Computed values

1. Cu2O, doped with 10^19.6 cm⁻³ Li, grown at 990 °C with anion share 0.45 and 10^0 bar of hydrogen, annealed at 900 °C: HSE06 defect energies in mass-action equilibrium (remark: hydrogen from H2 or its compound with the anion, whichever gives it the lower chemical potential) log10 of the compensating charge density in cm⁻³ 14.74